Sc₄AlGeN₂ (P6̄m2, no. 187) | r2SCAN meta-GGA | states at the Fermi level per eV per atom of its element (Sc 3d): 0.66 | states at the Fermi level per eV per atom of its element (Al 3p): 0.32 | states at the Fermi level per eV per atom of its element (Ge 4s): 0.012 | states at the Fermi level per eV per atom of its element (Ge 4p): 0.18 | states at the Fermi level per eV per atom of its element (N 2p): 0.022
FeCo₄Pt₃ (Immm, no. 71) | r2SCAN meta-GGA | bulk modulus: 222 GPa
W₅RhIr₆ (Immm, no. 71) | r2SCAN meta-GGA | states at Fermi level with spin-orbit coupling: 0.51 per eV per atom | cohesive energy with spin-orbit coupling: 7.07 eV/atom
YCrSeO₆ (P3̄1c, no. 163) | r2SCAN+U | bulk modulus: 171 GPa
Rb2PbSbH (P21/m) | r2SCAN+rVV10 | calculated least direct gap with spin-orbit coupling: 0.58 eV
C28H24Cd2N6O12 (P-1) | r2SCAN+rVV10 | nearest neighbours (Cd–O): 2.26 Å
CsKPbCl₆ (P312, no. 149) | HSE06 hybrid DFT | calculated band gap: 3.04 eV
Mn₂Rh₃Pt₄ (C2/m, no. 12) | r2SCAN meta-GGA | electrons per atom (filled shells, Mn 3d): 5.5 | band centre from the Fermi level (filled shells, Mn 3d): -2.98 eV | electrons per atom (filled shells, Rh 4d): 8.3 | band centre from the Fermi level (filled shells, Rh 4d): -2.70 eV | electrons per atom (filled shells, Pt 5d): 8.9 | band centre from the Fermi level (filled shells, Pt 5d): -3.71 eV
Ba₂MnAlTe₅ (Cmc2₁, no. 36) | r2SCAN+rVV10 | sizes of spin moments (with spin-orbit coupling, Mn): 4.20 μB | net spin moment (with spin-orbit coupling): 4.06 μB per formula unit
Tl₃PmTb₂S₆ (C2/m, no. 12) | r2SCAN+rVV10 | nearest neighbours (Tb–S): 2.76 Å | nearest neighbours (Pm–S): 2.81 Å | nearest neighbours (Tl–S): 3.19 Å
KMgAuTe2 (Cmme) | r2SCAN+rVV10 | energy above hull: 37 meV/atom | cohesive energy: 3.12 eV/atom | density: 5.33 g/cm³ | formation energy with spin-orbit coupling: -0.795 eV/atom
BaLu₂S₄ (Pnma, no. 62) | r2SCAN meta-GGA | electrons per atom (filled shells, Ba 5p): 6.0 | band centre from the valence band top (filled shells, Ba 5p): -12.05 eV | electrons per atom (filled shells, Lu 5d): 1.8 | electrons per atom (filled shells, Lu 4f): 14 | band centre from the valence band top (filled shells, Lu 4f): -3.82 eV | electrons per atom (filled shells, S 3p): 4.9
Tl3MnPu2Se6 (C2/m) | r2SCAN+rVV10 | formation energy: -1.14 eV per atom
Sr₅Ge₂Si (I4/mcm, no. 140) | r2SCAN meta-GGA | plasma frequency: 1.18 eV | rms Fermi velocity: 2.47 ×10⁵ m/s | resistivity times mean free path: 91.7 ×10⁻¹⁶ Ω m² | lowest plasma frequency: 0.56 eV | highest plasma frequency: 1.40 eV | resistivity times mean free path along best axis: 64.8 ×10⁻¹⁶ Ω m²
CaSn5Te6 (C2/m) | r2SCAN+rVV10 | electrons per atom (filled shells, Sn 5s): 1.9 | band centre from the valence band top (filled shells, Sn 5s): -6.38 eV | electrons per atom (filled shells, Sn 5p): 1.9 | electrons per atom (filled shells, Te 5s): 1.8 | band centre from the valence band top (filled shells, Te 5s): -11.53 eV | electrons per atom (filled shells, Te 5p): 4.5
C₄H₁₂CuN₂O₆ (C2/c, no. 15) | r2SCAN+rVV10 | electrons per atom (filled shells, N 2p): 4.4 | band centre from the valence band top (filled shells, N 2p): -5.95 eV | electrons per atom (filled shells, H 1s): 0.5 | band centre from the valence band top (filled shells, H 1s): -6.60 eV | electrons per atom (filled shells, Cu 3d): 9.3 | band centre from the valence band top (filled shells, Cu 3d): -1.82 eV